Simulation summary

trigonal CIn$_{2}$OTi$_{4}$ in P$\bar{3}$m1, -0.5% biaxial strain in the (0001) plane by DFT (PBEsol) → a-axis lattice constant 3.076 angstrom, unit-cell parameter c 13.91 angstrom, density 6.541 g/cm³, mean nearest-neighbour distance 2.307 angstrom, shortest O–X distance (X in the first shell) 2.099 angstrom, longest O bond length in the first coordination shell 2.099 angstrom
orthorhombic silica (SiO$_{2}$) in Ama2, +2% biaxial strain in the (100) plane by DFT (PBEsol) → a-axis lattice constant 8.345 angstrom, lattice parameter b 9.037 angstrom, unit-cell parameter c 5.129 angstrom, density 2.064 g/cm³, mean nearest-neighbour distance 1.619 angstrom, shortest Si–X distance (X in the first shell) 1.618 angstrom [experiment: unstrained SiO2 (phase not stated): density = 2.65 g/cm³ (crystalline)]
tetragonal Cl$_{4}$CsSc in P4$_{2}$/nmc, +2% biaxial strain in the (001) plane by DFT (PBEsol) → a-axis lattice constant 7.282 angstrom, unit-cell parameter c 8.738 angstrom, density 2.291 g/cm³, mean nearest-neighbour distance 2.524 angstrom, shortest Cl–X distance (X in the first shell) 2.324 angstrom, longest Cl bond length in the first coordination shell 2.324 angstrom
monoclinic B$_{8}$CrW in C2/m, +1.2% biaxial strain in the (001) plane by DFT (PBE) → a-axis lattice constant 7.564 angstrom, lattice parameter b 2.961 angstrom, unit-cell parameter c 7.408 angstrom, density 6.522 g/cm³, mean nearest-neighbour distance 1.848 angstrom, shortest B–X distance (X in the first shell) 1.759 angstrom
wurtzite gallium nitride, +0.75% biaxial strain in the (0001) plane by DFT (PBE) → a-axis lattice constant 3.243 angstrom, unit-cell parameter c 5.226 angstrom, density 5.844 g/cm³, mean nearest-neighbour distance 1.977 angstrom, shortest Ga–X distance (X in the first shell) 1.977 angstrom, longest Ga bond length in the first coordination shell 1.977 angstrom [experiment: unstrained GaN (wurtzite, P63mc): a = 3.189, c = 5.186 Å (298 K), density = 6.15 g/cm³]
rhombohedral ordered ZnS$_{0.5}$Te$_{0.5}$ in R3m by DFT (PBEsol) → a-axis lattice constant 4.047 angstrom, unit-cell parameter c 19.86 angstrom, density 5.137 g/cm³, mean nearest-neighbour distance 2.400 angstrom, shortest Zn–X distance (X in the first shell) 2.309 angstrom, longest Zn bond length in the first coordination shell 2.623 angstrom
Zr2TiVSi4 in Pmm2, at 6 GPa by r2SCAN meta-GGA → a-axis lattice constant 3.591 angstrom, lattice parameter b 7.316 angstrom, unit-cell parameter c 4.745 angstrom, density 5.243 g/cm³, mean nearest-neighbour distance 2.544 angstrom, shortest V–X distance (X in the first shell) 2.474 angstrom
orthorhombic ordered W$_{0.5}$Mo$_{0.5}$Si$_{2}$ in Cmmm by DFT-LDA → a-axis lattice constant 4.497 angstrom, lattice parameter b 7.775 angstrom, unit-cell parameter c 4.497 angstrom, density 8.283 g/cm³, mean nearest-neighbour distance 2.574 angstrom, shortest W–X distance (X in the first shell) 2.589 angstrom